Calculated properties

ScPt5Pd2 (space group I4/mmm), neutral Vac_Sc, 32-atom cell
functional: SOGGA
density of electronic states g(E) within roughly 0.4 eV on either side of the Fermi level: 1.014 states/eV per atom

Pd4Au3In2 (space group C2/m)
functional: GGA-PBEsol
density of electronic states g(E) within roughly 0.4 eV on either side of the Fermi level: 0.349 states/eV per atom

Ti2AlSn (space group P4/mmm), neutral C_i, 32-atom cell
functional: HSE12s
density of electronic states g(E) within roughly 0.4 eV on either side of the Fermi level: 0.504 states/eV per atom

Ba2EuSbO6 (space group Fm-3m)
functional: r²SCAN
density of electronic states g(E) within roughly 0.4 eV on either side of the Fermi level: 0.438 states/eV per atom
spin polarization around the Fermi energy: 99.98 %
maximum local spin moment: 6.065 Bohr magnetons

ScZnGa5 (space group P4/mmm)
functional: TM
density of electronic states g(E) within roughly 0.4 eV on either side of the Fermi level: 0.354 states/eV per atom

ordered Ge0.5Si6.5C (space group Cm)
functional: r2SCAN+SOC
density of electronic states g(E) within roughly 0.4 eV on either side of the Fermi level: 0.083 states/eV per atom

Pt12AuSb3 (space group P4/mmm), Fe substituting for Pt (site 1 of 5), 1 in 24
functional: r2SCAN+rVV10
density of electronic states g(E) within roughly 0.4 eV on either side of the Fermi level: 0.478 states/eV per atom
spin polarization around the Fermi energy: -8.29 %
total spin magnetic moment of the cell: 3.61 Bohr magnetons
maximum local spin moment: 3.527 Bohr magnetons

platinum ditelluride (PtTe2) (space group P-3m1), Ti_Pt, 11.1% Ti
functional: MGGAC
density of electronic states g(E) within roughly 0.4 eV on either side of the Fermi level: 0.323 states/eV per atom

Cu2ZnGeS2Te2 (space group Fmm2), Al substituting for Ge, 1 in 4
functional: SG4
density of electronic states g(E) within roughly 0.4 eV on either side of the Fermi level: 0.180 states/eV per atom

Y3CuGa2Al3 (space group P31m), neutral Y_Al, 27-atom cell
functional: GGA-PBEsol
density of electronic states g(E) within roughly 0.4 eV on either side of the Fermi level: 0.472 states/eV per atom

Cr8Ru (space group I4/mmm), neutral Vac_Cr (8-fold site), 27-atom cell
functional: HSEsol
density of electronic states g(E) within roughly 0.4 eV on either side of the Fermi level: 0.567 states/eV per atom

Mo2AlC (space group R3m), Ta_Mo (site 2 of 2), 1 in 14
functional: r²SCAN
density of electronic states g(E) within roughly 0.4 eV on either side of the Fermi level: 0.547 states/eV per atom